First-principles data

LDA on r2SCAN+rVV10 geometries run on vacuum-separated ZrO2 (001) slab containing 6 cation planes and constructed from the tetragonal structure (space group P42/nmc), indexing cell: 3.6 × 3.6 × 5.2 Å, surface substitution: O → 2 Cl, count on each face: 1 per 26 Å² cell (remark: not checked against measurements; the bare film is only metastable; it may have no barrier to the lower form; only metastable) finished: reaction energy relative to the bare film per O replaced by 2 Cl, consuming HCl and releasing H2O (negative if favorable) = -0.934 eV
one-shot HSE06 on r2SCAN+rVV10 orbitals and geometries run on unsupported 6-cation-layer Hf0.5Zr0.5O2 (100) slab cleaved from the antipolar Pbca phase, alternating Hf/Zr planes, coverage of 1 O_ads (peroxo) per 27 Å² per side, indexed to a 10.0 × 5.2 × 5.1 Å cell (remark: not checked against measurements; the bare film is only metastable) finished: adsorption energy per O atom as peroxide, relative to the bare film and O2 (negative if favorable) = 0.260 eV, IE shift vs. bare film (from bulk Ev, avg. of both faces) = -0.01 eV